PuOF2 (space group Cmc21), ion: F, by: vacancy | the learned potential PET-OMat (on structures that it relaxed and DFT didn't) | E_m for F vacancy migration (ML potential): 0.13 eV | ML-potential V_F diffusion barrier E_mig for transport in all three directions: 0.52 eV